Simulation summary

According to LAK ΔSCF on r2SCAN geometries, an In atom (with a share of the trapped electrons; neighbours O at 2.11, 2.18 and 2.21 Å; nearest metal Ga at 2.63 Å; 3.56 Å from the defect) at interstitial H (charge -1; as a hydroxyl; nearest metals Zn at 2.3 Å, Zn at 2.4 Å, Ga at 2.5 Å, Ga at 2.6 Å and Zn at 2.7 Å) in amorphous indium gallium zinc oxide with an atomic ratio of In:Ga:Zn = 2:3:1 (remark: not checked against measurements; a learned potential made the glass; metals trap two of the electrons, and in HSE06 such forms are almost never as stable as charge +1; without the cell's charged background, about 0.2 eV higher per unit of positive charge) has an In 3d BE shift vs. mean In BE of the defect-free film of -0.32 eV.

According to r2SCAN ΔSCF, an In atom (neighbours O at 2.11, 2.11, 2.18, 2.19 and 2.32 Å; H at 1.97 Å; nearest metal In at 3.22 Å; 1.97 Å from the defect) at an O vacancy holding one H (charge -1; as H on metal; the missing O was bonded to 3 In; nearest metals In at 1.7 Å, In at 2.3 Å, In at 2.5 Å, In at 3.0 Å and In at 3.0 Å) in amorphous In-Zn oxide (In:Zn = 2:1) (remark: not checked against measurements; a learned potential made the glass; the structure isn't a minimum in HSE06; it may ionize in a larger cell; metals trap two of the electrons, and in HSE06 such forms are almost never as stable as charge +1; without the cell's charged background, about 0.2 eV higher per unit of positive charge) has an In 3d BE shift vs. mean In BE of the defect-free film of 0.07 eV.

At the LAK ΔSCF on r2SCAN geometries level, an In atom (with a share of the trapped electrons; neighbours O at 2.08, 2.12, 2.18, 2.54 and 2.60 Å; nearest metal Ga at 3.01 Å; 1.94 Å from the defect) at an O vacancy (charge 0; the missing O was bonded to 1 In and 2 Ga; nearest metals Ga at 1.3 Å, In at 1.9 Å, Ga at 2.0 Å, Zn at 3.3 Å and Ga at 3.4 Å) in amorphous indium gallium zinc oxide with an atomic ratio of In:Ga:Zn = 1:4:1 (remark: not checked against measurements; a learned potential made the glass) shows an In 3d BE shift vs. mean In BE of the defect-free film of -0.14 eV.

At the HSE06 ΔSCF level, an In atom (bonded to 5 O at 2.11 to 2.38 Å; 4.4 Å from the defect's centre; 0.7 Å into the amorphous Al2O3 from the interface) at an O vacancy with added H (charge +3; 3.4 Å into the amorphous Al2O3 from the interface) in a stack of a-Al2O3 on a-InGaZnO4 (remark: atoms' shifts narrowly missed their lab check; one small model of the interface; includes a wider rearrangement of the stack; atoms move off their sites; the passivant doesn't stay bonded at the defect; the band offset between the layers probably has the wrong sign) shows an In 3d core-electron binding energy shift (ΔCEBE), zeroed at the interior average of the amorphous InGaZnO4 film without the defect of 0.89 eV.